{"formula": "a-Al2O3 with a surface OH coverage of 7.2 per nm²", "case": "reaction O-[C3H9Si]* + Mo(MeCp)(CO)2(NO) → O-Mo(CO)2(NO)* + [C3H9Si]MeCp (Mo(MeCp)(CO)2(NO) = dicarbonyl(methylcyclopentadienyl)(nitrosyl)molybdenum) at a full inhibitor layer of (dimethylamino)trimethylsilane (bound by SiMe3(NMe2) + H* → SiC3H9* + C2H7N; 2.7 per nm²), less one molecule per cell,, 1.11 nm² supercell, gas pressure 10 Pa", "xc": "transition-state theory on HSE06-D3(BJ)//r²SCAN+rVV10", "remark": "not checked against measurements; one patch of a glass that a learned potential made; the slab has a lower form; with estimated vibrations", "lg(k/s⁻¹) for the reaction starting from the adsorbed state, 250 °C": -18.9}
{"formula": "a-HfO2 with a surface OH coverage of 6.7 per nm²", "case": "reaction O-H* + HfCp(NMe2)3 → O-Hf(C5H5)(NMe2)2* + HNMe2 (HfCp(NMe2)3 = (cyclopentadienyl)tris(dimethylamido)hafnium) at a full inhibitor layer of isopropanol (bound by iPrOH + OH* → C3H7O* + H2O; 5.0 per nm²), 1.19 nm² supercell, gas pressure 10 Pa", "xc": "transition-state theory on ωB97M-V//r²SCAN+rVV10", "remark": "not checked against measurements; a surface atom is drawn up, over an unknown barrier; from a constrained structure, not a true saddle; one patch of a glass that a learned potential made; with estimated vibrations", "lg(k/s⁻¹) for the reaction starting from the adsorbed state, 250 °C": -55.4}
{"formula": "amorphous SiO2 with 4.1 OH per nm²", "case": "reaction O-[C5H13O2Si]* + MoO2Cl2 → O-MoOCl2(O[C5H13O2Si])* at a full inhibitor layer of trimethoxy(propyl)silane (bound by Si(nPr)(OMe)3 + H* → SiC5H13O2* + CH4O; 2.8 per nm²), less one molecule per cell,, 1.45 nm² cell, gas at 10 Pa", "xc": "transition-state theory on ωB97M-V//r²SCAN+rVV10", "remark": "not checked against measurements; from a constrained structure, not a true saddle; one patch of a glass that a learned potential made; the slab has a lower form; the true top may be higher; with estimated vibrations", "lg(k/s⁻¹) for the reaction starting from the adsorbed state, 400 °C": 3.5}
{"formula": "Ru (0001), bare", "case": "reaction HfCp(OMe)3 → Hf(C5H5)(OMe)2* + OMe* (HfCp(OMe)3 = (cyclopentadienyl)trimethoxohafnium) at a full inhibitor layer of (dimethylamino)trimethylsilane (bound by SiMe3(NMe2) → SiC5H14N* + ½ H2; 1.9 per nm²), 1.57 nm² supercell, gas pressure 10 Pa", "xc": "transition-state theory on optB88-vdW//r²SCAN+rVV10", "remark": "not checked against measurements; from a constrained structure, not a true saddle; the inhibitors move aside, over an unknown barrier; with estimated vibrations", "lg(k/s⁻¹) for the reaction starting from the adsorbed state, 250 °C": 4.6}
{"formula": "amorphous Si3N4 with surface densities of 4.3 NH2 and 4.3 NH per nm²", "case": "reaction [C2H3O2]* + RuCpEt(CO)2 → [C2H3O2]Ru(C5H5)Et(CO)* + CO (RuCpEt(CO)2 = dicarbonyl(cyclopentadienyl)(ethyl)ruthenium) at a full inhibitor layer of acetic acid (bound by AcOH + NH2* → C2H3O2* + NH3; 4.3 per nm²), 1.16 nm² supercell, gas pressure 10 Pa", "xc": "transition-state theory on optB88-vdW//r²SCAN+rVV10", "remark": "not checked against measurements; from a constrained structure, not a true saddle; its edge-sharing tetrahedra may be unusually reactive; one patch of a glass that a learned potential made; the slab has a lower form; with estimated vibrations", "lg(k/s⁻¹) for the reaction starting from the adsorbed state, 250 °C": -10.5}
{"formula": "W (110), bare", "case": "reaction [C5H14NSi]* + HfCl4 → Cl* + [C5H14NSi]HfCl3* at a full inhibitor layer of (dimethylamino)trimethylsilane (bound by SiMe3(NMe2) → SiC5H14N* + ½ H2; 2.0 per nm²), 1.48 nm² supercell, gas pressure 10 Pa", "xc": "transition-state theory on rev-vdW-DF2//r²SCAN+rVV10", "remark": "not checked against measurements; from a constrained structure, not a true saddle; the top may be a constrained point on the way into the layer; with estimated vibrations", "lg(k/s⁻¹) for the reaction starting from the adsorbed state, 250 °C": 4.5}